Computed values

crystal; space group; case; method; remark; result
monoclinic gallium sesquioxide; -; substitutional sodium on the gallium site (Na_Ga), Ga site, CN = 6 (O), d_avg = 2.00 Å, M = 0 μB (q = 0), 1 μB (q = -1); DD-r2SCAN; "a lower electronic state was found; one vibration describes it poorly; such values missed their lab check"; "Huang-Rhys parameter for charge state 0, from the relaxed geometry of charge state -1 29; 1D effective phonon energy ħΩ, charge 0, 0/-1 CCD 93 meV; 1D effective phonon energy ħΩ, charge -1, 0/-1 CCD 38 meV"
zinc monoxide; -; substitutional phosphorus on the oxygen site (P_O), M_tot = 0 μ_B at q = +1, M_tot = 1 μ_B at q = 0; DFT-HSE06; "one charge is never the lowest (negative U); a lower electronic state was found; one vibration describes it poorly; such values missed their lab check"; "Huang-Rhys parameter for charge state +1, from the relaxed geometry of charge state 0 26; 1D effective phonon energy ħΩ, charge +1, +1/0 CCD 42 meV; 1D effective phonon energy ħΩ, charge 0, +1/0 CCD 33 meV"
gallium monoarsenide; -; vacant arsenic site adjacent to substitutional tellurium on the arsenic site (Va_As–Te_As), M_tot = 1 μ_B at q = +1, M_tot = 0 μ_B at q = 0; DFT-r2SCAN; "one charge is never the lowest (negative U); one vibration describes it poorly; from an extrapolated curve; such values missed their lab check"; Huang-Rhys parameter for charge state +1, from the relaxed geometry of charge state 0 44
corundum (aluminum(III) oxide); -; interstitial silver atom (Agᵢ), net magnetization 1 μB (q = 0), 0 μB (q = -1), metastable geometry for q = 0; DFT-HSE06; "one charge is never the lowest (negative U); one vibration describes it poorly; such values missed their lab check"; "Huang-Rhys parameter for charge state 0, from the relaxed geometry of charge state -1 59; 1D effective phonon energy ħΩ, charge 0, 0/-1 CCD 27 meV; Huang-Rhys parameter for charge state -1, from the relaxed geometry of charge state 0 35; 1D effective phonon energy ħΩ, charge -1, 0/-1 CCD 43 meV; free-to-bound emission linewidth at 0 K (hole capture in charge state -1) 0.63 eV"
alpha-quartz silicon(IV) oxide; -; interstitial hydrogen atom adjacent to substitutional fluorine on the oxygen site (Hᵢ–F_O), net magnetization 0 μB (q = +2), 1 μB (q = +1), metastable geometry for q = +1; HISS; "one charge is never the lowest (negative U); the pair isn't bound at some charges; one vibration describes it poorly; from an extrapolated curve; such values missed their lab check"; Huang-Rhys parameter for charge state +1, from the relaxed geometry of charge state +2 120
β-trisilicon tetranitride; No. 176; interstitial hydrogen atom adjacent to antisite silicon on the nitrogen sublattice (Hᵢ–Si_N), N site, CN = 3 (Si), d_avg = 1.74 Å, M = 0 μB (q = 0), 1 μB (q = -1); DFT-r2SCAN; "one charge is never the lowest (negative U); one vibration describes it poorly; such values missed their lab check"; "Huang-Rhys parameter for charge state 0, from the relaxed geometry of charge state -1 38; 1D effective phonon energy ħΩ, charge 0, 0/-1 CCD 43 meV; 1D effective phonon energy ħΩ, charge -1, 0/-1 CCD 41 meV; free-to-bound emission linewidth at 0 K (hole capture in charge state -1) 0.58 eV"
monoclinic hafnium(IV) oxide; No. 14; interstitial hydrogen atom adjacent to a vacant hafnium site (Hᵢ–Va_Hf), net magnetization 0 μB (q = -1), 1 μB (q = -2), metastable geometry for q = -2; DD-r2SCAN; "one charge is never the lowest (negative U); one vibration describes it poorly; from an extrapolated curve; such values missed their lab check"; Huang-Rhys parameter for charge state -1, from the relaxed geometry of charge state -2 36
hexagonal lanthanum sesquioxide; -; substitutional antimony on the lanthanum site (Sb_La), net magnetization 1 μB (q = -1), 0 μB (q = -2), metastable geometry for q = -1; DFT-r2SCAN; "one charge is never the lowest (negative U); one vibration describes it poorly; such values missed their lab check"; "Huang-Rhys parameter for charge state -1, from the relaxed geometry of charge state -2 42; 1D effective phonon energy ħΩ, charge -1, -1/-2 CCD 20 meV; Huang-Rhys parameter for charge state -2, from the relaxed geometry of charge state -1 46; 1D effective phonon energy ħΩ, charge -2, -1/-2 CCD 24 meV"
gallium mononitride; -; substitutional germanium on the gallium site adjacent to substitutional fluorine on the nitrogen site (Ge_Ga–F_N), M_tot = 0 μ_B at q = +3, M_tot = 1 μ_B at q = +2; DD-r2SCAN; "one charge is never the lowest (negative U); the pair isn't bound at some charges; one vibration describes it poorly; from an extrapolated curve; such values missed their lab check"; Huang-Rhys parameter for charge state +2, from the relaxed geometry of charge state +3 56
aluminium nitride; -; substitutional phosphorus on the nitrogen site (P_N), net magnetization 0 μB (q = +2), 1 μB (q = +1), metastable geometry for q = +2; HISS; "a lower electronic state was found; one vibration describes it poorly; such values missed their lab check"; "Huang-Rhys parameter for charge state +2, from the relaxed geometry of charge state +1 25; 1D effective phonon energy ħΩ, charge +2, +2/+1 CCD 49 meV; Huang-Rhys parameter for charge state +1, from the relaxed geometry of charge state +2 59; 1D effective phonon energy ħΩ, charge +1, +2/+1 CCD 57 meV; spectral width of the emission at T = 0 K (e⁻ capture, initial q = +2) 0.56 eV"